Simulation summary

compound & symmetry & method & average volume per atom [A^3/atom] \\
\hline
WRuCoPt & Pmmm & PET-OMat-S (machine-learned potential) & 13.9 \\